Relaxed structures from a DFT study of the reaction CH2* → CH* + H* on Si-terminated TaSi2(10-12) precovered with 15.7 Si per nm²

They can include metastable forms and reference structures, such as a clean host or a free molecule. Learned potentials proposed many of the starting structures, and made any amorphous part.

A slab (Si84Ta27), relaxed in rev-vdW-DF2 with the first 45 atoms held:
111
Lattice="14.3049 0 0 -4.6427 10.6756 0 0 0 25" pbc="T T F"
Si 10.787 1.638 6
Si 6.519 2.264 6.038
Si -0.298 5.197 6
Si 9.74 5.822 6.038
Si 2.923 8.755 6
Si -1.344 9.381 6.038
Si 13.721 0.529 6.488
Si 2.636 4.087 6.488
Si 5.857 7.646 6.488
Ta 8.317 0.564 6.88
Si 4.068 1.101 6.86
Ta 11.538 4.123 6.88
Si 7.289 4.66 6.86
Ta 0.454 7.681 6.88
Si 10.509 8.218 6.86
Ta 0.257 3.004 7.31
Ta 3.478 6.563 7.31
Ta 6.698 10.121 7.31
Ta 1.67 0.107 7.74
Ta 4.891 3.665 7.74
Ta 8.112 7.224 7.74
Si 9.069 3.049 7.759
Si -2.015 6.607 7.759
Si 1.205 10.166 7.759
Si 12.182 1.921 8.132
Si 1.098 5.48 8.132
Si 4.319 9.038 8.132
Si 6.761 2.045 8.581
Si 2.493 2.671 8.62
Si 9.981 5.604 8.581
Si 5.714 6.229 8.62
Si -1.103 9.162 8.581
Si 8.935 9.788 8.62
Si 9.695 0.936 9.069
Si -1.389 4.494 9.069
Si 1.831 8.053 9.069
Si 0.042 1.508 9.442
Si 3.263 5.067 9.442
Si 6.483 8.625 9.442
Ta 4.291 0.971 9.461
Ta 7.512 4.53 9.461
Ta 10.733 8.088 9.461
Ta 10.536 3.411 9.891
Ta -0.548 6.97 9.891
Ta 2.672 10.528 9.891
Ta 11.947 0.528 10.341
Si 5.029 3.46 10.323
Ta 0.859 4.07 10.297
Si 8.255 7.018 10.333
Ta 4.077 7.624 10.336
Si -2.841 10.57 10.296
Si 8.188 2.301 10.697
Si 11.4 5.862 10.697
Si 0.296 9.432 10.686
Si 2.754 2.474 11.165
Si 12.778 3.051 11.171
Si 5.919 5.985 11.221
Si 1.706 6.659 11.202
Si 9.147 9.535 11.185
Si 4.919 10.181 11.239
Si 5.716 1.331 11.598
Si 8.924 4.913 11.611
Si -2.148 8.435 11.624
Ta 6.744 8.47 11.989
Ta 0.279 1.38 12.083
Si 10.33 1.952 12.094
Ta 3.437 4.94 12.132
Si -0.694 5.509 12.149
Si 2.465 9.021 12.06
Ta 3.251 0.244 12.377
Ta 6.519 3.752 12.45
Ta 9.765 7.328 12.479
Si 12.088 0.18 12.942
Ta 7.929 0.997 12.934
Si 1.052 3.852 12.876
Ta 11.141 4.487 12.918
Ta 0.065 8.094 12.909
Si 4.481 7.59 12.964
Si -3.645 9.697 13.148
Si 4.283 2.57 13.284
Si 7.355 6.244 13.327
Si 8.841 3.469 13.643
Si -2.182 6.841 13.648
Si 0.91 10.517 13.697
Si -1.085 3.072 13.817
Si 1.539 6.208 13.793
Si 10.083 0.315 14.239
Si 1.879 1.418 14.363
Si 3.545 9.39 14.352
Si 7.434 8.43 14.549
Si 13.854 0.523 14.617
Si 4.119 5.865 14.644
Si 2.72 3.664 14.688
Si 9.581 5.989 14.764
Si 6.252 2.162 14.89
Si -1.361 10.13 14.925
Si 6.18 4.665 14.955
Si 10.96 3.044 15.116
Si 9.827 8.582 15.152
Si 1.426 8.619 15.339
Si 8.7 1.982 15.545
Si 11.711 5.294 15.625
Si -1.02 7.827 15.559
Si 5.486 9.12 15.884
Si -0.601 3.997 16.028
Si 1.442 5.216 16.002
Si 7.551 6.31 15.964
Si 5.235 0.192 16.155
Si 12.668 1.821 16.254
Si 2.934 7.013 16.479
Si 10.409 0.655 16.701
